According to r2SCAN+D3(BJ)-ATM, pyroxene-type BiGaO₃ has a lowest ω_opt(Γ) (< 0 if imaginary) of 23.21 cm-1, an average high-frequency dielectric constant of 4.790 and a directionally averaged long-wavelength refractive index of 2.189. According to PET-OMat-S (machine-learned potential), As2 In1 Zn1 (P2/m) has a lowest ω_opt(Γ) (< 0 if imaginary) of 33.80 cm-1. According to PBEsol, CaScCu2Ga2 (P-3m1) has a lowest ω_opt(Γ) (< 0 if imaginary) of 98.78 cm-1, a phonon resistivity ρph perpendicular to c at T = 300 K of 15.57 micro-ohm cm, a 300 K lattice-scattering resistivity along c of 19.55 micro-ohm cm, a λe-ph of 0.273 and an electron mean free path at 300 K of 9.646 nm. According to PBEsol, Cu4 Hf1 Te4 (I4̄2m) has a lowest ω_opt(Γ) (< 0 if imaginary) of 60.67 cm-1. At the PBEsol level, Hg1 Mg5 S3 Se3 (P3m1) shows a lowest ω_opt(Γ) (< 0 if imaginary) of 22.42 cm-1. According to r2SCAN+D3(BJ), Br1 I1 La2 O2 (P4mm) has a lowest ω_opt(Γ) (< 0 if imaginary) of 74.03 cm-1, a direction-averaged lattice contribution to the thermal conductivity at 300 K of 4.960 W m-1 K-1, an in-plane (⊥ c) lattice thermal conductivity at 300 K of 6.802 W m-1 K-1, a c-axis component of the lattice thermal conductivity tensor at 300 K of 1.276 W m-1 K-1 and a mean κ_lat of the monoisotopic crystal at T = 300 K of 4.981 W m-1 K-1. According to PET-MAD-S 1.6 (machine-learned potential), Ge2 La1 Pd1 Zn1 (I4̄m2) ((110)-plane biaxial strain: +2%, cell clamped out of plane) has a lowest ω_opt(Γ) (< 0 if imaginary) of 25.12 cm-1. At the LDA level, As1 Bi1 Se1 (C2/m) shows a lowest ω_opt(Γ) (< 0 if imaginary) of -40.62 cm-1.